Computed values

Within r2SCAN meta-GGA, trigonal Pd2AlGe2 (space group P-3m1) is found to have a magnetic moment of 0.0 μ_B/atom.